HSE06 predicts that hafnium-site vanadium in monoclinic hafnia (space group P21/c) (charge -2, spin 3/2, about C1 symmetry, nucleus: O with 3 Hf at 2.09 to 2.19 Å and 1 V at 2.20 Å, 2.2 Å from the atom with the most spin) has a net p spin on the atom (in its PAW sphere) of 0.001 electrons.